Calculated properties

MgO (Fm-3m), F on O's site next to interstitial H, charge +1, spin 1/2, about C3v symmetry, nucleus: Mg with 6 O at 2.08 to 2.12 Å, 3.59 Å from the atom with the most spin, mean of 6 alike
functional: PBEsol on HSE06 geometries
remark: this charge is never the stable one
²⁵Mg quadrupolar coupling constant CQ: 0.61 MHz
net unpaired spin inside the atomic Voronoi polyhedron: 0.004 electrons

4H-SiC, Mg_Si–P_Si complex, 4H polytype, charge 0, spin 1/2, on the quasi-cubic site of Si and the quasi-cubic site of Si, about C1 symmetry, nucleus: Mg with 4 C at 2.06 to 2.19 Å, part of the defect, 2.19 Å from the atom with the most spin
functional: HSE06
²⁵Mg quadrupolar coupling constant CQ: 16.8 MHz
nuclear quadrupole coupling asymmetry η: 0.34
net unpaired spin inside the atomic Voronoi polyhedron: 0.051 electrons
spin-up minus spin-down s occupation in the atom's PAW sphere: -0.002 electrons
spin-up minus spin-down p occupation in the atom's PAW sphere: 0.015 electrons
integrated d spin density inside the atomic PAW sphere: 0.006 electrons